First-principles data

Sn2Pt3Ge2 [C2/m]; r²SCAN; unscreened plasma energy of free electrons: 5.52 eV; least unscreened plasma energy over polarisations: 4.09 eV; lowest plasmon: 16.87 eV; plasmonic quality −ε1/ε2 at 633 nm: 0.19; sunlight absorbed by an opaque piece: 38 %; daylight through a 10 nm film: 26 %
ZnIrRhHf [F-43m]; r²SCAN; unscreened plasma energy of free electrons: 2.75 eV; lowest plasmon: 15.06 eV; plasmonic quality −ε1/ε2 at 633 nm: 0.32; sunlight absorbed by an opaque piece: 43 %; daylight through a 10 nm film: 33 %; mean interband ε2 from 800 to 2500 nm: 48
GaAg4Ca [F-43m]; r²SCAN; unscreened plasma energy of free electrons: 5.35 eV; lowest plasmon: 9.23 eV; plasmonic quality −ε1/ε2 at 633 nm: 0.73; sunlight absorbed by an opaque piece: 30 %; daylight through a 10 nm film: 25 %; mean interband ε2 from 800 to 2500 nm: 30
Mg2ZnGa5 [Pbam]; r²SCAN; unscreened plasma energy of free electrons: 8.75 eV; least unscreened plasma energy over polarisations: 8.26 eV; lowest plasmon: 13.60 eV; plasmonic quality −ε1/ε2 at 633 nm: 2.4; sunlight absorbed by an opaque piece: 12 %; daylight through a 10 nm film: 12 %
VCo6Si [P4/mmm]; r²SCAN; unscreened plasma energy of free electrons: 3.88 eV; least unscreened plasma energy over polarisations: 3.59 eV; lowest plasmon: 17.24 eV; plasmonic quality −ε1/ε2 at 633 nm: 0.19; sunlight absorbed by an opaque piece: 36 %; daylight through a 10 nm film: 14 %
Au7Sr2Sb [P-4m2]; r²SCAN; unscreened plasma energy of free electrons: 4.33 eV; least unscreened plasma energy over polarisations: 3.10 eV; plasmonic quality −ε1/ε2 at 633 nm: 0.52; sunlight absorbed by an opaque piece: 38 %; daylight through a 10 nm film: 37 %; width of hyperbolic range: 0.00 eV
Rh4ScY3 [P4/mmm]; r²SCAN; unscreened plasma energy of free electrons: 4.78 eV; least unscreened plasma energy over polarisations: 4.70 eV; lowest plasmon: 10.90 eV; plasmonic quality −ε1/ε2 at 633 nm: 0.49; sunlight absorbed by an opaque piece: 40 %; daylight through a 10 nm film: 45 %
Ga3Pd2IrMg3 [P-62m]; r²SCAN; unscreened plasma energy of free electrons: 4.59 eV; least unscreened plasma energy over polarisations: 4.50 eV; lowest plasmon: 16.25 eV; plasmonic quality −ε1/ε2 at 633 nm: 0.85; sunlight absorbed by an opaque piece: 35 %; daylight through a 10 nm film: 32 %
Zn9Rh2La [I4_1/amd]; r²SCAN; unscreened plasma energy of free electrons: 3.39 eV; least unscreened plasma energy over polarisations: 3.27 eV; lowest plasmon: 13.01 eV; plasmonic quality −ε1/ε2 at 633 nm: 0.36; sunlight absorbed by an opaque piece: 34 %; daylight through a 10 nm film: 23 %
GaTa2Sb3 [P-4m2]; r²SCAN; unscreened plasma energy of free electrons: 2.10 eV; least unscreened plasma energy over polarisations: 1.79 eV; lowest plasmon: 18.22 eV; sunlight absorbed by an opaque piece: 52 %; daylight through a 10 nm film: 22 %; width of hyperbolic range: 0.00 eV
PtRhRuW [Pmmm]; r²SCAN; unscreened plasma energy of free electrons: 5.36 eV; least unscreened plasma energy over polarisations: 5.17 eV; plasmonic quality −ε1/ε2 at 633 nm: 0.01; sunlight absorbed by an opaque piece: 32 %; daylight through a 10 nm film: 8 %; width of hyperbolic range: 0.00 eV
Sn3Pt12Ta [P4/mmm]; r²SCAN; unscreened plasma energy of free electrons: 2.26 eV; least unscreened plasma energy over polarisations: 1.76 eV; lowest plasmon: 22.85 eV; sunlight absorbed by an opaque piece: 44 %; daylight through a 10 nm film: 11 %; width of hyperbolic range: 0.00 eV
AlZn3Sc2 [P6_3/mmc]; r²SCAN; unscreened plasma energy of free electrons: 3.78 eV; least unscreened plasma energy over polarisations: 3.08 eV; lowest plasmon: 13.90 eV; plasmonic quality −ε1/ε2 at 633 nm: 0.28; sunlight absorbed by an opaque piece: 39 %; daylight through a 10 nm film: 31 %
Au2CuHf [Pmmn]; r²SCAN; unscreened plasma energy of free electrons: 5.05 eV; least unscreened plasma energy over polarisations: 4.33 eV; lowest plasmon: 12.20 eV; plasmonic quality −ε1/ε2 at 633 nm: 0.02; sunlight absorbed by an opaque piece: 41 %; daylight through a 10 nm film: 29 %
Sc3Au4Ge2Si2 [Immm]; r²SCAN; unscreened plasma energy of free electrons: 2.79 eV; least unscreened plasma energy over polarisations: 1.98 eV; lowest plasmon: 15.64 eV; sunlight absorbed by an opaque piece: 48 %; daylight through a 10 nm film: 19 %; width of hyperbolic range: 0.00 eV
ScZrP [P-62m]; r²SCAN; unscreened plasma energy of free electrons: 2.79 eV; least unscreened plasma energy over polarisations: 1.83 eV; lowest plasmon: 17.79 eV; sunlight absorbed by an opaque piece: 48 %; daylight through a 10 nm film: 21 %; width of hyperbolic range: 0.00 eV